## lead tin zirconium oxide PbSnZr2O6 [#123]
HSE06@PBE results
calculated band gap: 3.1 eV

## zirconium vanadium selenide Zr2VSe6, 2D form
BLYP results
calculated band gap: 0.0 eV

## wolframite-type ScTaO4 [P2/c]
DFT-HSE06 results
calculated band gap: 5.8 eV

## gallium aluminum arsenide GaAl3As4 [#6], +2.25% [001]/[100] shear strain
TASK results
calculated band gap: 2.1 eV
lab value: unstrained Ga0.25Al0.75As (alloy, F-43m): band gap 2.0 eV (300 K, indirect, Schottky barrier photoresponse)

## scandium indium nitride Sc4InN5 [#139]
PBEsol0 results
calculated band gap: 1.9 eV

## TaWSe2Te2 [P3m1]
optB88-vdW results
calculated band gap: 0.0 eV

## calcite-type AlBO3 [R-3c]
GW (G0W0 from PBE) results
calculated band gap: 8.5 eV

## Hg4SnGeSe8 [C2], +1.2% uniaxial strain along [010]
DFT-PBE results
calculated band gap: 0.3 eV

## Sn8S7Se [#42], same cell size and shape as Pb8S7Se
DFT-HSE06 results
calculated band gap: 1.2 eV

## cerussite (PbCO3) [Pnma], +2% biaxial strain in the (001) plane, other dimensions held
HSE06@PBE results
calculated band gap: 4.9 eV
lab value: unstrained PbCO3 (Pnma): band gap 4.4 eV

## BiSbSeTe2 [#160]
GLLB-SC results
calculated band gap: 0.2 eV

## SiO2 [C2221]
GW (G0W0 from PBE) results
calculated band gap: 8.8 eV
lab value: SiO2 (phase not stated): band gap 9.0 eV (indirect)